Computed values

Formula  Symmetry  Case  Functional  Strongest Raman line between 50 and 400 cm⁻¹ [cm⁻¹]  Scattering efficiency of the strongest Raman line between 50 and 400 cm⁻¹ [10⁻⁹ per cm and steradian]  Scattering efficiency of all the Raman lines between 50 and 400 cm⁻¹, longitudinal ones aside [10⁻⁹ per cm and steradian]  Share of the strongest Raman line between 50 and 400 cm⁻¹ in the area of all above 50 cm⁻¹, longitudinal ones aside [%]  Highest vibration at Γ, without the longitudinal shift [cm⁻¹]
RbClF₂  R3̄m, No. 166  window: 50 400  r²SCAN  139  161.7  161.7  54  457